crystal, system, theory, saddle-point distance R(H···O) of the bond formed in the reaction [Å], saddle-point distance R(B···O) of the bond formed in the reaction [Å], saddle-point distance R(O···H) of the bond broken in the reaction [Å], saddle-point distance R(B···O) of the bond broken in the reaction [Å], lower limit on νi of the TS imaginary mode [cm-1]
"hydroxylated α-cristobalite SiO2(101) (single silanols, 4.9 OH/nm²)", "reaction O-H* + B(OMe)3 → O-B(OMe)2* + MeOH (first ligand exchange), in-plane supercell area of 1.63 nm²", r2SCAN+rVV10, 1.15, 1.60, 1.26, 1.53, 897